| formula | system | theory | remark | result |
|---|---|---|---|---|
| Ga1 N1 | scandium–lithium defect pair (ScGa–LiGa), charge -2, Cs symmetry, local vibrational mode: the 6th highest of 9, mainly a stretch of N-Li, in a phonon gap | DFT (r2SCAN) | - | fraction of the mode's kinetic energy localized on the defect's Li atom 0.47; mode kinetic energy fraction on N at 2.05 Å from the defect's Li 0.36; mode kinetic energy fraction on N at 2.03 Å from the defect's Li 0.05; angle between the c axis and the displacement of the defect Li atom 44 degrees |
| 4H-SiC | titanium–silicon defect pair (TiSi–SiC), 4H polytype, charge +3, Cs symmetry, local vibrational mode: the 3rd highest of 6, mostly of atoms other than the defect's Si, in a phonon gap | DFT (r2SCAN) | the ground state's spin is unsure | kinetic energy fraction of the mode localized on a C neighbor at 1.88 Å from the defect Si 0.29; fractional contribution of a nearby carbon atom to the kinetic energy of the mode (greater of 2 such contributions) 0.17; kinetic energy fraction of the mode localized on a C neighbor at 1.87 Å from the defect Si 0.09; E_kin(atom)/E_kin(mode) for one Si at 2.44 Å from the defect Si 0.08; kinetic energy fraction of the mode localized on a C neighbor at 1.93 Å from the defect Si 0.05; fractional contribution of a nearby carbon atom to the kinetic energy of the mode (lesser of 2 such contributions) 0.02 |